{"compound": "WV2C", "space_group": "Cmcm", "system": "+1% uniaxial strain along [100]", "method": "OFR2", "density of states within about 0.2 eV of the Fermi level [states/eV per atom]": 0.474}